First-principles data

Q: What does r2SCAN+SOC give for the (010) surface of HfPtSi [P21/m] (7.8 Å film) (remark: doubtful: it includes the strain energy of another functional's geometry)?
A: The surface energy is 2.4 J/m2.

Q: What does DFT (PBEsol) give for the (1 0 0) surface of Sc$_2$PdCu$_2$ [I4/mmm] (9.9 Å film)?
A: The surface energy is 1.9 J/m2.

Q: What does PET-OMat-S (machine-learned potential) give for the (10-10) surface of MgAu2Ga [P63/mmc] (7.6 Å film)?
A: The surface energy is 1.0 J/m2.

Task: estimate the DFT (r2SCAN) result for the (11-20) surface of CsIF$_6$ [R-3] (16.2 Å film).
Answer: surface energy -0.1 J/m2

Task: estimate the DFT (r2SCAN) result for the (11-20) surface of CoCuAl$_3$ [R3m] (5.5 Å film) (remark: doubtful).
Answer: surface energy 1.2 J/m2

Q: What does hybrid DFT (HSE06) give for the (11-20) surface of Sc$_2$AsTe [P6$_3$/mmc] (5.9 Å film) (remark: doubtful: it includes the strain energy of another functional's geometry)?
A: The surface energy is 1.1 J/m2.

Task: estimate the hybrid DFT (HSE06) result for the (001) surface of La3Co [Pnma] (13.0 Å film) (remark: doubtful: it includes the strain energy of another functional's geometry).
Answer: surface energy 0.9 J/m2

Q: What does DFT (r2SCAN) give for the (10-10) surface of Y$_3$PdAl$_3$Si$_2$ [P-62m] (11.8 Å film)?
A: The surface energy is 1.2 J/m2.

Task: estimate the MACE-MPA-0 (machine-learned potential) result for the (0 0 1) surface of NaFeGe$_2$O$_6$ [C2/c] (5.3 Å film) (remark: not the ground state).
Answer: surface energy 1.0 J/m2

Q: What does PET-OMAD-S (machine-learned potential) give for the (1 0 0) surface of AgAl [P4/nmm] (5.7 Å film)?
A: The surface energy is 1.1 J/m2.

Task: estimate the PET-MAD-S 1.6 (machine-learned potential) result for the (001) surface of V4Rh [C2/m] (13.1 Å film).
Answer: surface energy 2.8 J/m2

Q: What does hybrid DFT (HSE06) give for the (0 0 1) surface of AuAlS$_2$ [C2/c] (5.8 Å film)?
A: The surface energy is 0.2 J/m2.